r2SCAN gives Au2CuNi in Cmmm a N(EF) including spin-orbit coupling of 0.33 per eV per atom.

r2SCAN gives PtSc2Ge2 in P4/mbm a N(EF) including spin-orbit coupling of 0.40 per eV per atom.

r2SCAN predicts that Sn4PtPd3La2 in P-4m2 has a N(EF) including spin-orbit coupling of 0.54 per eV per atom.

r2SCAN+rVV10 gives Pu3NaCs4Br12 in Im-3m a N(EF) including spin-orbit coupling of 0.46 per eV per atom.

r2SCAN gives Ir6ZrSc in P4/mmm a N(EF) including spin-orbit coupling of 1.00 per eV per atom and an atomization energy per atom with SOC of 6.71 eV per atom.

r2SCAN gives Sc4RhPd2Au in R-3m a N(EF) including spin-orbit coupling of 0.63 per eV per atom.

r2SCAN gives W9C4 in R32 a N(EF) including spin-orbit coupling of 0.40 per eV per atom and an atomization energy per atom with SOC of 7.57 eV per atom.

r2SCAN gives TaTiC in P3m1 a N(EF) including spin-orbit coupling of 0.68 per eV per atom and an atomization energy per atom with SOC of 7.28 eV per atom.

r2SCAN gives AlIrRuV in F-43m a N(EF) including spin-orbit coupling of 0.64 per eV per atom and an atomization energy per atom with SOC of 5.91 eV per atom.

r2SCAN gives SnGaCa in P3m1 a N(EF) including spin-orbit coupling of 0.34 per eV per atom.

r2SCAN+rVV10 gives EuYbInS4 in Pnma a N(EF) including spin-orbit coupling of 1.24 per eV per atom.

r2SCAN+rVV10 gives Cs2TeBr in Cmcm a N(EF) including spin-orbit coupling of 0.09 per eV per atom.